First-principles data

| Formula | Symmetry | Case | Functional | Result |
|---|---|---|---|---|
| Ge2SeTe | R3m | ordered R3m structure with 55% unlike-atom pairs | r²SCAN+rVV10 | density 5.407 g/cm³; mean distance to the nearest neighbour 2.646 Å; lattice constant a 7.838 Å; lattice constant c 24.37 Å |
| C6CrSi4Zr | Pmm2 | - | DFT (PBEsol) | density 4.051 g/cm³; mean distance to the nearest neighbour 1.904 Å; lattice constant a 3.116 Å; lattice constant b 3.154 Å; lattice constant c 13.66 Å; mean distance from the Cr site to its 4 nearest neighbours 1.881 Å |